Relaxed structures from a DFT study of a neutral Al atom on In's site in clean InAs(110)

They can include metastable forms and reference structures, such as a clean host or a free molecule. Learned potentials proposed many of the starting structures, and made any amorphous part.

A slab (AlAs54H12In53), relaxed in r2SCAN+rVV10 with the first 24 atoms held:
120
Lattice="12.9031 0 0 0 12.1652 0 0 0 32.5" pbc="T T F"
H 0 1.01 6
H 4.301 1.01 6
H 8.602 1.01 6
H 0 7.093 6
H 4.301 7.093 6
H 8.602 7.093 6
H 2.151 3.679 6.18
H 6.452 3.679 6.18
H 10.753 3.679 6.18
H 2.151 9.761 6.18
H 6.452 9.761 6.18
H 10.753 9.761 6.18
In 0 0 7.429
In 4.301 0 7.429
In 8.602 0 7.429
As 2.151 4.562 7.429
As 6.452 4.562 7.429
As 10.753 4.562 7.429
In 0 6.083 7.429
In 4.301 6.083 7.429
In 8.602 6.083 7.429
As 2.151 10.645 7.429
As 6.452 10.645 7.429
As 10.753 10.645 7.429
In 2.151 2.937 9.519
In 6.451 2.937 9.519
In 10.753 2.937 9.52
In 2.151 9.02 9.52
In 6.452 9.02 9.52
In 10.753 9.021 9.52
As 0 1.416 9.617
As 4.301 1.416 9.616
As 8.602 1.416 9.617
As 0 7.5 9.616
As 4.301 7.499 9.617
As 8.602 7.5 9.616
As 2.151 4.447 11.69
As 6.451 4.447 11.69
As 10.753 4.444 11.694
In -0.001 5.964 11.744
In 4.301 5.966 11.748
In 8.603 5.964 11.745
As 2.15 10.528 11.694
As 6.452 10.528 11.694
As 10.753 10.529 11.694
In 0 12.048 11.747
In 4.301 12.047 11.745
In 8.602 12.048 11.747
As 0.001 1.413 13.882
As 4.301 1.414 13.877
As 8.601 1.413 13.882
In 2.151 2.934 13.852
In 6.451 2.935 13.852
In 10.753 2.932 13.857
As -0.001 7.495 13.878
As 4.301 7.495 13.884
As 8.603 7.495 13.878
In 2.15 9.014 13.856
In 6.452 9.014 13.856
In 10.753 9.016 13.855
As 2.15 4.449 16.013
As 6.452 4.449 16.013
As 10.753 4.44 16.023
In 4.301 5.97 16.027
In 8.606 5.967 16.018
In 12.9 5.967 16.018
As 2.151 10.527 16.02
As 6.452 10.526 16.02
As 10.753 10.528 16.018
In 0 12.048 16.021
In 4.301 12.047 16.014
In 8.602 12.048 16.021
As 0.003 1.411 18.162
As 4.301 1.413 18.15
As 8.599 1.411 18.162
In 2.151 2.935 18.173
In 6.451 2.935 18.173
In 10.752 2.931 18.192
As 4.301 7.502 18.168
As 8.607 7.503 18.153
As 12.898 7.503 18.153
In 2.147 9.021 18.189
In 6.454 9.021 18.189
In 10.753 9.033 18.195
As 2.149 4.433 20.337
As 6.453 4.434 20.337
In -0.001 5.969 20.28
In 4.301 5.964 20.294
In 8.603 5.969 20.28
In 4.301 12.039 20.275
In 0.013 12.062 20.306
In 8.589 12.062 20.307
As 10.753 4.433 20.356
As 2.153 10.504 20.368
As 6.448 10.504 20.368
As 10.753 10.539 20.362
As 4.301 1.41 22.432
As 8.609 7.517 22.432
As 12.896 7.517 22.432
As 0.016 1.453 22.462
As 8.585 1.453 22.462
As 4.301 7.448 22.503
In 2.184 2.973 22.566
In 6.418 2.973 22.566
In 10.752 2.964 22.584
In 2.159 9.012 22.586
In 6.442 9.012 22.586
In 10.752 9.051 22.575
Al 4.301 5.562 24.03
In 0.035 5.549 24.142
In 8.568 5.549 24.143
In 0.007 11.626 24.145
In 4.301 11.612 24.146
In 8.595 11.626 24.146
As 2.304 4.389 24.803
As 6.299 4.389 24.803
As 10.753 4.284 24.886
As 2.151 10.333 24.887
As 6.451 10.333 24.888
As 10.753 10.354 24.884

A slab (AlAs54H12In53), relaxed in r2SCAN+rVV10 with the first 24 atoms held:
120
Lattice="12.9031 0 0 0 12.1652 0 0 0 32.5" pbc="T T F"
H 0 1.01 6
H 4.301 1.01 6
H 8.602 1.01 6
H 0 7.093 6
H 4.301 7.093 6
H 8.602 7.093 6
H 2.151 3.679 6.18
H 6.452 3.679 6.18
H 10.753 3.679 6.18
H 2.151 9.761 6.18
H 6.452 9.761 6.18
H 10.753 9.761 6.18
In 0 0 7.429
In 4.301 0 7.429
In 8.602 0 7.429
As 2.151 4.562 7.429
As 6.452 4.562 7.429
As 10.753 4.562 7.429
In 0 6.083 7.429
In 4.301 6.083 7.429
In 8.602 6.083 7.429
As 2.151 10.645 7.429
As 6.452 10.645 7.429
As 10.753 10.645 7.429
In 2.151 2.939 9.522
In 6.452 2.938 9.52
In 10.752 2.938 9.52
In 2.151 9.02 9.52
In 6.451 9.02 9.52
In 10.753 9.02 9.52
As 0 1.418 9.615
As 4.301 1.418 9.615
As 8.602 1.416 9.616
As 0 7.499 9.617
As 4.301 7.498 9.617
As 8.602 7.5 9.616
As 2.15 4.445 11.698
As 6.452 4.445 11.692
As 10.752 4.446 11.692
In 0 5.964 11.747
In 4.301 5.964 11.747
In 8.602 5.965 11.746
As 2.151 10.529 11.692
As 6.451 10.528 11.694
As 10.754 10.528 11.693
In 0 12.048 11.743
In 4.301 12.049 11.743
In 8.602 12.046 11.745
As -0.001 1.415 13.876
As 4.302 1.415 13.876
As 8.602 1.408 13.88
In 2.15 2.934 13.863
In 6.455 2.933 13.855
In 10.75 2.933 13.855
As 0.001 7.495 13.881
As 4.3 7.495 13.881
As 8.602 7.497 13.879
In 2.15 9.015 13.853
In 6.451 9.015 13.856
In 10.754 9.015 13.856
As 2.151 4.445 16.03
As 6.455 4.45 16.014
As 10.75 4.451 16.014
In 0 5.966 16.02
In 4.301 5.966 16.02
In 8.602 5.977 16.023
As 2.15 10.527 16.016
As 6.448 10.522 16.023
As 10.757 10.522 16.023
In 0 12.048 16.011
In 4.301 12.048 16.011
In 8.602 12.041 16.018
As 4.303 1.421 18.142
As 8.602 1.418 18.148
As 12.901 1.421 18.142
In 2.151 2.939 18.2
In 6.453 2.942 18.18
In 10.751 2.942 18.18
As 0.009 7.484 18.168
As 4.292 7.484 18.168
As 8.602 7.516 18.159
In 2.151 9.018 18.183
In 6.437 9.021 18.199
In 10.767 9.021 18.199
As 6.455 4.448 20.343
As 10.749 4.448 20.344
In 0.02 5.952 20.301
In 4.281 5.952 20.301
In 8.602 5.99 20.291
As 2.151 10.516 20.349
In 8.602 12.049 20.274
In 0.014 12.071 20.28
In 4.288 12.071 20.28
As 2.151 4.366 20.425
As 6.439 10.531 20.361
As 10.766 10.53 20.361
As 8.602 1.448 22.412
As 0.109 1.518 22.393
As 4.192 1.518 22.393
As 0.003 7.513 22.45
As 4.298 7.513 22.45
Al 2.15 2.942 22.482
In 6.426 2.953 22.547
In 10.778 2.953 22.547
As 8.602 7.529 22.456
In 2.15 9.047 22.579
In 6.442 9.053 22.585
In 10.761 9.053 22.586
In 0.004 5.476 24.077
In 4.298 5.476 24.077
In 8.603 5.53 24.131
In 0.032 11.701 24.095
In 4.27 11.701 24.095
In 8.602 11.654 24.124
As 2.151 4.106 24.651
As 6.453 4.241 24.867
As 10.752 4.241 24.867
As 2.151 10.388 24.866
As 6.421 10.421 24.858
As 10.784 10.421 24.858

A slab (AlAs54H12In53), relaxed in r2SCAN+rVV10 with the first 24 atoms held:
120
Lattice="12.9031 0 0 0 12.1652 0 0 0 32.5" pbc="T T F"
H 0 1.01 6
H 4.301 1.01 6
H 8.602 1.01 6
H 0 7.093 6
H 4.301 7.093 6
H 8.602 7.093 6
H 2.151 3.679 6.18
H 6.452 3.679 6.18
H 10.753 3.679 6.18
H 2.151 9.761 6.18
H 6.452 9.761 6.18
H 10.753 9.761 6.18
In 0 0 7.429
In 4.301 0 7.429
In 8.602 0 7.429
As 2.151 4.562 7.429
As 6.452 4.562 7.429
As 10.753 4.562 7.429
In 0 6.083 7.429
In 4.301 6.083 7.429
In 8.602 6.083 7.429
As 2.151 10.645 7.429
As 6.452 10.645 7.429
As 10.753 10.645 7.429
In 2.151 2.939 9.52
In 6.451 2.939 9.52
In 10.752 2.937 9.52
In 2.152 9.018 9.519
In 6.451 9.018 9.519
In 10.753 9.02 9.519
As 0.001 1.417 9.616
As 4.301 1.418 9.615
As 8.601 1.417 9.616
As 0 7.499 9.616
As 4.301 7.496 9.621
As 8.602 7.499 9.616
As 2.15 4.448 11.693
As 6.452 4.448 11.693
As 10.752 4.44 11.696
In 8.605 5.965 11.746
In 12.9 5.965 11.745
As 2.152 10.527 11.691
As 6.451 10.527 11.691
As 10.753 10.531 11.69
In 0.002 12.046 11.744
In 4.301 12.047 11.742
In 8.601 12.047 11.744
In 4.301 5.966 11.758
As 0.005 1.405 13.882
As 4.301 1.41 13.876
As 8.597 1.406 13.882
In 2.15 2.931 13.85
In 6.451 2.931 13.851
In 10.753 2.922 13.856
As 4.301 7.496 13.897
As 8.606 7.503 13.874
As 12.9 7.502 13.874
In 2.151 9.016 13.854
In 6.451 9.016 13.854
In 10.753 9.029 13.858
As 2.15 4.45 16.006
As 10.753 4.446 16.01
As 6.452 4.45 16.007
In 4.301 5.968 16.04
In 8.604 5.968 16.007
In 12.902 5.968 16.007
As 2.16 10.511 16.028
As 6.442 10.511 16.029
As 10.753 10.548 16.021
In 4.301 12.045 16.012
In 0.017 12.052 16.031
In 8.585 12.052 16.03
As 4.301 1.423 18.141
As 8.605 7.501 18.143
As 12.9 7.501 18.142
As 0.018 1.446 18.154
As 8.584 1.446 18.154
In 10.752 2.942 18.179
In 2.173 2.973 18.193
In 6.429 2.973 18.193
As 4.301 7.413 18.249
In 2.172 8.987 18.19
In 6.43 8.986 18.19
In 10.752 9.027 18.176
As 10.753 4.443 20.345
As 2.267 4.533 20.329
As 6.335 4.533 20.329
In 0.023 5.968 20.269
Al 4.301 5.975 20.254
In 8.579 5.968 20.269
As 2.151 10.521 20.33
As 6.452 10.521 20.33
As 10.753 10.532 20.339
In 0.004 12.063 20.268
In 4.301 12.055 20.266
In 8.598 12.063 20.268
As 4.301 7.435 22.262
As 4.301 1.434 22.42
As 0.021 1.458 22.413
As 8.58 1.459 22.413
As 8.607 7.511 22.421
As 12.898 7.511 22.421
In 2.173 2.998 22.529
In 6.428 2.998 22.529
In 2.172 9.003 22.517
In 6.429 9.003 22.517
In 10.752 2.959 22.564
In 10.752 9.046 22.554
In 4.301 5.548 24.074
In 8.605 5.543 24.128
In 12.902 5.543 24.128
In 0.022 11.626 24.094
In 4.301 11.61 24.103
In 8.581 11.626 24.094
As 2.161 10.309 24.828
As 6.442 10.31 24.828
As 10.753 10.38 24.845
As 2.161 4.275 24.858
As 6.442 4.275 24.858
As 10.753 4.262 24.877

A slab (AlAs54H12In53), relaxed in r2SCAN+rVV10 with the first 24 atoms held:
120
Lattice="12.9031 0 0 0 12.1652 0 0 0 32.5" pbc="T T F"
H 0 1.01 6
H 4.301 1.01 6
H 8.602 1.01 6
H 0 7.093 6
H 4.301 7.093 6
H 8.602 7.093 6
H 2.151 3.679 6.18
H 6.452 3.679 6.18
H 10.753 3.679 6.18
H 2.151 9.761 6.18
H 6.452 9.761 6.18
H 10.753 9.761 6.18
In 0 0 7.429
In 4.301 0 7.429
In 8.602 0 7.429
As 2.151 4.562 7.429
As 6.452 4.562 7.429
As 10.753 4.562 7.429
In 0 6.083 7.429
In 4.301 6.083 7.429
In 8.602 6.083 7.429
As 2.151 10.645 7.429
As 6.452 10.645 7.429
As 10.753 10.645 7.429
In 2.151 2.942 9.53
In 6.454 2.938 9.52
In 10.75 2.938 9.52
In 2.151 9.02 9.518
In 6.45 9.02 9.519
In 10.754 9.02 9.519
As 0 1.419 9.615
As 4.301 1.419 9.615
As 8.602 1.412 9.618
As 0.001 7.498 9.616
As 4.3 7.498 9.616
As 8.602 7.503 9.613
As 2.15 4.444 11.714
As 6.455 4.453 11.688
As 10.749 4.453 11.688
In 0.001 5.965 11.745
In 4.3 5.965 11.745
In 8.602 5.978 11.747
As 2.151 10.526 11.69
As 6.446 10.522 11.696
As 10.758 10.522 11.696
In 0.001 12.047 11.741
In 4.3 12.047 11.741
In 8.602 12.036 11.745
In 6.453 2.934 13.843
In 10.751 2.935 13.843
As -0.001 1.418 13.869
As 4.302 1.418 13.869
As 8.602 1.414 13.868
In 2.15 2.934 13.885
As 0.01 7.478 13.89
As 4.291 7.478 13.89
As 8.602 7.517 13.879
In 2.15 9.013 13.851
In 6.434 9.019 13.867
In 10.77 9.019 13.867
As 6.454 4.448 16.004
As 10.75 4.448 16.003
In 0.021 5.934 16.024
In 4.28 5.935 16.024
In 8.602 5.972 16.003
As 2.15 10.535 16.006
As 6.433 10.557 16.016
As 10.771 10.557 16.016
In 0.022 12.086 16.027
In 4.279 12.086 16.027
In 8.602 12.054 16.008
As 2.151 4.364 16.119
As 8.602 1.432 18.137
As 0.115 1.512 18.135
As 4.186 1.512 18.135
As 0 7.501 18.132
As 4.301 7.501 18.132
As 8.602 7.51 18.134
Al 2.151 2.939 18.156
In 6.425 2.938 18.167
In 10.779 2.938 18.167
In 2.15 9.022 18.167
In 6.448 9.027 18.164
In 10.756 9.027 18.163
As 2.151 4.349 20.198
In 0.019 5.933 20.231
In 4.282 5.933 20.231
In 0.021 12.09 20.238
In 4.28 12.09 20.238
As 6.454 4.431 20.336
As 10.75 4.431 20.336
In 8.602 5.969 20.254
As 2.151 10.528 20.328
As 6.434 10.549 20.311
As 10.771 10.549 20.311
In 8.602 12.06 20.26
As 4.304 1.429 22.417
As 8.602 1.422 22.428
As 12.9 1.429 22.417
As 0.011 7.496 22.377
As 4.29 7.496 22.378
As 8.602 7.533 22.392
In 2.15 2.956 22.486
In 2.15 9.035 22.538
In 6.433 9.042 22.515
In 10.77 9.042 22.516
In 6.455 2.955 22.56
In 10.748 2.955 22.56
In 4.304 5.542 24.098
In 12.901 5.543 24.098
In 8.602 5.566 24.104
In 0.004 11.615 24.111
In 4.298 11.615 24.111
In 8.602 11.597 24.113
As 2.151 4.249 24.801
As 6.443 10.319 24.842
As 10.762 10.32 24.842
As 6.458 4.28 24.858
As 10.747 4.281 24.858
As 2.151 10.33 24.853

A slab (AlAs54H12In53), relaxed in r2SCAN+rVV10 with the first 24 atoms held:
120
Lattice="12.9031 0 0 0 12.1652 0 0 0 32.5" pbc="T T F"
H 0 1.01 6
H 4.301 1.01 6
H 8.602 1.01 6
H 0 7.093 6
H 4.301 7.093 6
H 8.602 7.093 6
H 2.151 3.679 6.18
H 6.452 3.679 6.18
H 10.753 3.679 6.18
H 2.151 9.761 6.18
H 6.452 9.761 6.18
H 10.753 9.761 6.18
In 0 0 7.429
In 4.301 0 7.429
In 8.602 0 7.429
As 2.151 4.562 7.429
As 6.452 4.562 7.429
As 10.753 4.562 7.429
In 0 6.083 7.429
In 4.301 6.083 7.429
In 8.602 6.083 7.429
As 2.151 10.645 7.429
As 6.452 10.645 7.429
As 10.753 10.645 7.429
In 2.151 2.946 9.539
In 6.452 2.938 9.515
In 10.752 2.938 9.515
In 2.151 9.017 9.516
In 6.436 9.023 9.527
In 10.768 9.023 9.527
As 0.001 1.424 9.608
As 4.3 1.424 9.608
As 8.602 1.419 9.61
As 0.01 7.482 9.626
As 4.291 7.482 9.626
As 8.602 7.516 9.611
As 6.454 4.451 11.68
As 10.75 4.451 11.68
In 8.602 5.973 11.732
As 2.151 10.535 11.68
As 6.432 10.556 11.688
As 10.772 10.556 11.688
In 8.602 12.048 11.736
As 2.15 4.36 11.793
In 0.022 5.934 11.752
In 4.279 5.933 11.752
In 0.023 12.083 11.753
In 4.278 12.083 11.754
Al 2.15 2.935 13.831
In 6.426 2.933 13.835
In 10.778 2.934 13.835
In 2.15 9.017 13.835
In 6.447 9.024 13.833
In 10.758 9.024 13.833
As 8.602 1.428 13.858
As 0.115 1.509 13.856
As 4.186 1.509 13.856
As 0.001 7.499 13.857
As 4.3 7.499 13.857
As 8.602 7.511 13.858
As 2.151 4.363 15.865
As 6.454 4.448 15.993
As 10.75 4.448 15.993
In 0.021 5.934 15.966
In 4.28 5.934 15.966
In 8.602 5.973 15.988
As 2.15 10.537 15.99
As 6.433 10.558 15.977
As 10.771 10.558 15.977
In 0.022 12.087 15.966
In 4.279 12.087 15.965
In 8.602 12.054 15.987
As -0.001 1.422 18.123
As 4.302 1.422 18.122
As 8.602 1.417 18.126
In 2.151 2.94 18.106
As 0.01 7.482 18.098
As 4.291 7.482 18.099
As 8.602 7.52 18.112
In 2.151 9.017 18.149
In 6.434 9.023 18.13
In 10.77 9.023 18.13
In 6.453 2.94 18.158
In 10.75 2.94 18.158
In 0.001 5.971 20.241
In 4.3 5.971 20.242
In 8.602 5.984 20.242
In 0.001 12.048 20.245
In 4.301 12.048 20.245
In 8.602 12.039 20.245
As 2.151 4.434 20.282
As 6.455 4.442 20.321
As 10.749 4.442 20.321
As 2.151 10.512 20.319
As 6.447 10.508 20.311
As 10.758 10.507 20.311
As 4.303 1.43 22.396
As 8.602 1.422 22.399
As 12.901 1.429 22.396
As 0.001 7.509 22.4
As 4.3 7.509 22.4
As 8.602 7.514 22.406
In 2.15 2.957 22.508
In 6.455 2.956 22.537
In 10.749 2.955 22.537
In 2.15 9.038 22.542
In 6.449 9.038 22.538
In 10.755 9.038 22.538
In -0.001 5.535 24.101
In 4.303 5.534 24.101
In 8.602 5.539 24.107
In 0.002 11.627 24.105
In 4.3 11.627 24.105
In 8.602 11.621 24.108
As 2.151 4.248 24.826
As 6.452 4.256 24.849
As 10.752 4.257 24.849
As 2.151 10.346 24.85
As 6.449 10.343 24.847
As 10.756 10.344 24.847
